Simulation summary

| Compound | Case | Method | Remark | Result |
|---|---|---|---|---|
| amorphous SiO2 with 4.1 OH/nm² | reaction [C2F3O2]* + Ru(EtCp)2 → EtCp* + [C2F3O2]Ru(EtCp) (Ru(EtCp)2 = bis(ethylcyclopentadienyl)ruthenium) at a full inhibitor layer of CF3COOH (bound by CF3COOH + OH* → C2O2F3* + H2O; 3.4 per nm²), less one molecule per cell,, 1.45 nm² of surface per supercell | rev-vdW-DF2//r2SCAN+rVV10 | not checked against measurements; a higher saddle may lie on the way; from a constrained structure, not a true saddle; one patch of a glass that a learned potential made; the slab has a lower form | apparent barrier (transition state vs. separated reactants) 1.79 eV; activation barrier relative to the adsorbed state 2.51 eV |
| a-Si3N4 surface bearing 4.3 NH2 groups and 4.3 NH groups per nm² | reaction N-H* + Hf(NMe2)4 → N-Hf(NMe2)3* + HNMe2 (Hf(NMe2)4 = tetrakis(dimethylamido)hafnium) at a full inhibitor layer of butanoic acid (bound by nPrCOOH + NH2* → C4H7O2* + NH3; 4.3 per nm²), less one molecule per cell,, 1.16 nm² of surface per supercell | ωB97M-V//r2SCAN+rVV10 | not checked against measurements; an unconfirmed saddle; its edge-sharing tetrahedra may be unusually reactive; one patch of a glass that a learned potential made; the slab has a lower form | apparent barrier (transition state vs. separated reactants) 0.95 eV; activation barrier relative to the adsorbed state 1.78 eV; change in transition-state energy on inhibition, inhibited minus uninhibited, most favourable site on each surface 1.94 eV |
| amorphous Al2O3 with 7.2 OH/nm² | reaction [CHO2]* + MoCl5 → Cl* + [CHO2]MoCl4* at a full inhibitor layer of HCOOH (bound by HCOOH + OH* → CHO2* + H2O; 4.5 per nm²), 1.11 nm² of surface per supercell | optB88-vdW//r2SCAN+rVV10 | not checked against measurements; an unconfirmed saddle; one patch of a glass that a learned potential made; the slab has a lower form | apparent barrier (transition state vs. separated reactants) -0.24 eV; activation barrier relative to the adsorbed state 1.23 eV |
| amorphous HfO2 with 6.7 OH/nm² | reaction Ru(tmm)(CO)3 → Ru(tmm)(CO)2* + CO (Ru(tmm)(CO)3 = tricarbonyl(trimethylenemethane)ruthenium) at a full inhibitor layer of trimethoxy(propyl)silane (bound by Si(nPr)(OMe)3 + H* → SiC5H13O2* + CH4O; 2.5 per nm²), less one molecule per cell,, 1.19 nm² of surface per supercell | ωB97M-V//r2SCAN+rVV10 | not checked against measurements; one patch of a glass that a learned potential made | apparent barrier (transition state vs. separated reactants) 0.98 eV; activation barrier relative to the adsorbed state 1.71 eV; change in transition-state energy on inhibition, inhibited minus uninhibited, most favourable site on each surface 0.27 eV; reaction energy from the separated reactants to the adsorbed products 0.77 eV; reaction energy between isolated reactants and isolated products 0.90 eV |
| clean W(110) surface | reaction HfCp(NMe2)3 → Hf(C5H5)(NMe2)2* + NMe2* (HfCp(NMe2)3 = (cyclopentadienyl)tris(dimethylamido)hafnium) at a full inhibitor layer of ethanethiol (bound by EtSH → C2H5S* + ½ H2; 6.1 per nm²), 1.48 nm² of surface per supercell | rev-vdW-DF2//r2SCAN+rVV10 | not checked against measurements; from a constrained structure, not a true saddle | apparent barrier (transition state vs. separated reactants) 5.38 eV; activation barrier relative to the adsorbed state 5.71 eV; change in transition-state energy on inhibition, inhibited minus uninhibited, most favourable site on each surface 7.76 eV |
| clean Ru(0001) surface | reaction MoO2Cl2 → MoOCl2* + O* at a full inhibitor layer of butanethiol (bound by BuSH → C4H9S* + ½ H2; 5.7 per nm²), 1.57 nm² of surface per supercell | r2SCAN+rVV10 | not checked against measurements; the inhibitors move aside, over an unknown barrier; the top may be a constrained point on the way into the layer | apparent barrier (transition state vs. separated reactants) 1.06 eV; change in transition-state energy on inhibition, inhibited minus uninhibited, most favourable site on each surface 4.12 eV |
| Si2N2O with an amorphous structure | reaction Si-N + H2 → Si-H + H-N of one molecule with one Si-N bond, one representative 1.73 Å bond, attacked Si coordinated by 1 O and 3 N, leaving N by 3 Si at 86° and 119° to that bond | rev-vdW-DF2 on r2SCAN+rVV10 geometries | barely checked against measurements; a learned potential made the glass; other bonds change too; probably about 0.2 eV too low, to judge by coupled cluster on molecules; the highest of 3 saddles; the attacked bond doesn't fully break | ETS (vs. free gas + empty glass) 2.62 eV; transition-state energy above the molecule's lowest state beside the bond 1.73 eV |
| clean TiN (100) facet | reaction [C4H9S]* + ZrCl4 → Cl* + [C4H9S]ZrCl3* at a full inhibitor layer of butanethiol (bound by BuSH → C4H9S* + ½ H2; 5.6 per nm²), less one molecule per cell,, 1.78 nm² of surface per supercell | r2SCAN+rVV10 | not checked against measurements; from a constrained structure, not a true saddle; the reference layer relaxed to a lower form | apparent barrier (transition state vs. separated reactants) 0.66 eV |
| amorphous GeSe2 | reaction Se-Se + HF → Se-F + H-Se of one molecule with one Se-Se bond, at one 2.36 Å bond picked as typical, with the attacked Se bonded to 1 Se and 1 Ge, and the leaving Se to 1 Ge and 1 Se at an angle of 98° to the bond | rev-vdW-DF2 on r2SCAN+rVV10 geometries | barely checked against measurements; a learned potential made the glass; probably about 0.2 eV too low, to judge by coupled cluster on molecules; the attacked bond doesn't fully break; a higher saddle may lie on the way | ETS (vs. free gas + empty glass) 1.71 eV; transition-state energy above the molecule's lowest state beside the bond 2.06 eV |
| clean Mo(110) surface | reaction Mo(cht)(CO)3 → Mo(cht)(CO)2* + CO* (Mo(cht)(CO)3 = tricarbonyl(cycloheptatriene)molybdenum) at a full inhibitor layer of pyridine (bound by pyridine → C5H4N* + ½ H2; 4.6 per nm²), less one molecule per cell,, 1.54 nm² of surface per supercell | optB88-vdW//r2SCAN+rVV10 | not checked against measurements; from a constrained structure, not a true saddle; the inhibitors move aside, over an unknown barrier; the top may be a constrained point on the way into the layer | apparent barrier (transition state vs. separated reactants) 0.75 eV; change in transition-state energy on inhibition, inhibited minus uninhibited, most favourable site on each surface 5.39 eV |